First-principles data

formula, system, method, remark, result
surface-bound CO on the mixed Al/Ru-terminated (110) plane of RuAl, A = 1.01 nm², rev-vdW-DF2, not checked against measurements, "E_ads per adsorbate at 1.0 nm⁻² (average, negative = bound) -2.26 eV; E_ads per adsorbate at 3.9 nm⁻² (average, negative = bound) -2.31 eV; E_ads per adsorbate at 5.9 nm⁻² (average, negative = bound) -2.31 eV; E_ads per adsorbate at 7.9 nm⁻² (average, negative = bound) -2.27 eV; E_ads per adsorbate at 8.9 nm⁻² (average, negative = bound) -2.13 eV; E_ads per adsorbate at 9.9 nm⁻² (average, negative = bound) -2.01 eV"
the reaction HI* + F* → HF* + I* on Ir(111) precovered with 13.6 F per nm², 1.03 nm² cell, RPBE//rev-vdW-DF2, "an adsorbed state may be short-lived; the path may rise further; only an estimate, as no saddle converged", activation energy Ea (reference: reactants adsorbed separately) 0.01 eV